{"formula": "Co4VGeO8", "sg": "P1, no. 1", "xc": "PBE+U", "lattice constant a [Å]": 5.935, "lattice constant b [Å]": 5.940, "lattice constant c [Å]": 5.974}
{"formula": "TaTiN2", "sg": "Imm2, no. 44", "case": "+3% biaxial strain parallel to (010)", "xc": "PBE", "lattice constant a [Å]": 3.018, "lattice constant b [Å]": 5.555, "lattice constant c [Å]": 5.220, "density [g/cm³]": 9.746, "mean distance to the nearest neighbour [Å]": 2.224, "shortest distance from Ta to its first shell of neighbours [Å]": 2.223}